{"formula": "HfZrO4", "sg": "Pc", "case": "point defect C_O, on the O sublattice with 2 Hf and 2 Zr neighbours, average bond length 2.19 Å, total magnetization 1 μB for q = +3 and 0 μB for q = +2", "xc": "HSE06", "remark": "it has rearranged away from the named sites; the host also self-traps holes; such barriers missed their lab check, and real ones can be far lower", "classical activation energy for hole capture at charge +2, from the CC diagram [eV]": 0.73, "Marcus hole-capture barrier, q = +2 [eV]": 0.74}
{"formula": "rutile TiO2", "sg": "P42/mnm", "case": "point defect Re_Ti, spin-polarized, total moment 3 μB at charge state 0 and 4 μB at charge state -1", "xc": "HISS", "remark": "the spin is unsure; depends on the cell's size; from an extrapolated curve; such barriers missed their lab check, and real ones can be far lower", "classical electron capture barrier at charge 0 from the configuration coordinate diagram [eV]": 0.02, "electron capture barrier from Marcus theory (initial charge state 0) [eV]": 0.02}
{"formula": "hexagonal La2O3", "case": "point defect Ni_La, spin-polarized, total moment 6 μB at charge state +3 and 5 μB at charge state +2", "xc": "HISS", "remark": "the same atoms are lower as another defect; the spin is unsure; the host also self-traps holes; such barriers missed their lab check, and real ones can be far lower", "classical activation energy for hole capture at charge +2, from the CC diagram [eV]": 0.00, "Marcus hole-capture barrier, q = +2 [eV]": 0.00}
{"formula": "corundum (Al2O3)", "case": "point defect Al_i, N↑ − N↓ equivalent to 1 μB at q = 0 and 0 μB at q = -1, higher-lying local minimum at q = 0", "xc": "DD-r²SCAN", "remark": "from an extrapolated curve; such barriers missed their lab check, and real ones can be far lower", "classical electron capture barrier at charge 0 from the configuration coordinate diagram [eV]": 0.00}
{"formula": "wurtzite ZnO", "sg": "P63mc", "case": "point defect Te_O, spin-polarized, total moment 0 μB at charge state +2 and 1 μB at charge state +1", "xc": "HISS", "remark": "a lower electronic state was found; one vibration describes it poorly; the carrier changes its orbital on the way; such barriers missed their lab check, and real ones can be far lower", "classical electron capture barrier at charge +2 from the configuration coordinate diagram [eV]": 0.00, "electron capture barrier from Marcus theory (initial charge state +2) [eV]": 0.01, "classical activation energy for hole capture at charge +1, from the CC diagram [eV]": 0.15, "Marcus hole-capture barrier, q = +1 [eV]": 0.05}
{"formula": "beta-Si3N4", "sg": "P63/m", "case": "O on N's site next to interstitial H, on the N site with 3 Si neighbours at a mean 1.73 Å, net spin 1 μB at charge -1 and 0 μB at charge -2, in a metastable form at charge -2", "xc": "HSE06", "remark": "one charge is never the lowest (negative U); the pair isn't bound at some charges; such barriers missed their lab check, and real ones can be far lower", "classical electron capture barrier at charge -1 from the configuration coordinate diagram [eV]": 0.30}
{"formula": "alpha-quartz SiO2", "sg": "P3221", "case": "F on O's site next to Sn on Si's site, net spin 1 μB at charge 0 and 0 μB at charge -1, in a metastable form at charge -1", "xc": "DD-r²SCAN", "remark": "it has rearranged away from the named sites; such barriers missed their lab check, and real ones can be far lower", "classical electron capture barrier at charge 0 from the configuration coordinate diagram [eV]": 1.99, "electron capture barrier from Marcus theory (initial charge state 0) [eV]": 1.41}
{"formula": "monoclinic ZrO2", "case": "point defect C_O, at the O site with 3 Zr neighbors (average distance 2.09 Å), spin moment 1 μB in the +1 charge state and 0 μB in the 0 charge state, with the 0 charge state in a metastable structure", "xc": "HSE06", "remark": "one charge is never the lowest (negative U); such barriers missed their lab check, and real ones can be far lower", "classical electron capture barrier at charge +1 from the configuration coordinate diagram [eV]": 0.18, "electron capture barrier from Marcus theory (initial charge state +1) [eV]": 0.14}
{"formula": "wurtzite GaN", "sg": "P63mc", "case": "Ca_Ga–v_Ga, spin-polarized, total moment 2 μB at charge state -2 and 1 μB at charge state -3", "xc": "HISS", "remark": "one charge is never the lowest (negative U); the pair isn't bound at some charges; from an extrapolated curve; such barriers missed their lab check, and real ones can be far lower", "classical electron capture barrier at charge -2 from the configuration coordinate diagram [eV]": 0.24, "classical activation energy for hole capture at charge -3, from the CC diagram [eV]": 1.37}
{"formula": "wurtzite AlN", "sg": "P63mc", "case": "point defect Cr_Al, spin-polarized, total moment 3 μB at charge state 0 and 4 μB at charge state -1", "xc": "r²SCAN", "remark": "from an extrapolated curve; such barriers missed their lab check, and real ones can be far lower", "classical activation energy for hole capture at charge -1, from the CC diagram [eV]": 2.09}
{"formula": "monoclinic HfO2", "sg": "P21/c", "case": "C on O's site next to a vacancy of O, on the O site with 4 Hf neighbours at a mean 2.20 Å and the O site with 3 Hf neighbours at a mean 2.08 Å, net spin 1 μB at charge +3 and 0 μB at charge +2, in a metastable form at charge +3", "xc": "HISS", "remark": "it has rearranged away from the named sites; one charge is never the lowest (negative U); such barriers missed their lab check, and real ones can be far lower", "classical electron capture barrier at charge +3 from the configuration coordinate diagram [eV]": 2.02, "electron capture barrier from Marcus theory (initial charge state +3) [eV]": 1.81}
{"formula": "β-Ga2O3", "sg": "C2/m", "case": "Li_Ga–v_O, Ga site with 4 O neighbours at a mean 1.84 Å and O site with 3 Ga neighbours at a mean 1.91 Å, magnetic moment 1 μ_B at q = +1 and 0 μ_B at q = 0", "xc": "r²SCAN", "remark": "such barriers missed their lab check, and real ones can be far lower", "classical electron capture barrier at charge +1 from the configuration coordinate diagram [eV]": 0.45}
{"formula": "bixbyite In2O3", "sg": "Ia-3", "case": "Sn_In–v_O, In site with O coordination number 6 and average bond distance 2.19 Å, supercell moment 1 μB for charge +2, 0 μB for charge +1", "xc": "HSE06", "remark": "one charge is never the lowest (negative U); the pair isn't bound at some charges; from an extrapolated curve; such barriers missed their lab check, and real ones can be far lower", "classical electron capture barrier at charge +2 from the configuration coordinate diagram [eV]": 0.00, "electron capture barrier from Marcus theory (initial charge state +2) [eV]": 0.01}
{"formula": "diamond cubic Si", "sg": "Fd-3m", "case": "C_Si–S_Si, spin-polarized, total moment 1 μB at charge state +1 and 0 μB at charge state 0", "xc": "HISS", "remark": "such barriers missed their lab check, and real ones can be far lower", "classical electron capture barrier at charge +1 from the configuration coordinate diagram [eV]": 0.62, "electron capture barrier from Marcus theory (initial charge state +1) [eV]": 0.54, "Marcus hole-capture barrier, q = 0 [eV]": 0.42}
{"formula": "cubic Y2O3", "case": "point defect Sc_Y, Y site with O coordination number 6 and average bond distance 2.28 Å, supercell moment 0 μB for charge 0, 1 μB for charge -1", "xc": "r²SCAN", "remark": "the host also self-traps holes; such barriers missed their lab check, and real ones can be far lower", "classical activation energy for hole capture at charge -1, from the CC diagram [eV]": 2.46}
{"formula": "tetragonal SrTiO3", "sg": "I4/mcm", "case": "point defect Cd_Ti, spin-polarized, total moment 0 μB at charge state 0 and 1 μB at charge state -1", "xc": "HISS", "remark": "one charge is never the lowest (negative U); one vibration describes it poorly; depends on the cell's size; may include a distortion of the host itself; such barriers missed their lab check, and real ones can be far lower", "classical electron capture barrier at charge 0 from the configuration coordinate diagram [eV]": 0.31}
{"formula": "4H-SiC", "sg": "P63mc", "case": "As on Si's site next to vanadium (V, which isn't a vacancy) on Si's site, on the hexagonal site of Si and the quasi-cubic site of Si, net spin 0 μB at charge +2 and 1 μB at charge +1", "xc": "HISS", "remark": "the pair isn't bound at some charges; such barriers missed their lab check, and real ones can be far lower", "classical activation energy for hole capture at charge +1, from the CC diagram [eV]": 0.01, "Marcus hole-capture barrier, q = +1 [eV]": 0.01}
{"formula": "tetragonal GeO2", "case": "point defect Ag_Ge, spin-polarized, total moment 1 μB at charge state 0 and 2 μB at charge state -1", "xc": "DD-r²SCAN", "remark": "from an extrapolated curve; such barriers missed their lab check, and real ones can be far lower", "classical activation energy for hole capture at charge -1, from the CC diagram [eV]": 0.23}
{"formula": "zinc-blende InP", "sg": "F-43m", "case": "point defect Rh_In, spin-polarized, total moment 2 μB at charge state 0 and 3 μB at charge state -1", "xc": "HISS", "remark": "the spin is unsure; from an extrapolated curve; such barriers missed their lab check, and real ones can be far lower", "classical activation energy for hole capture at charge -1, from the CC diagram [eV]": 0.33}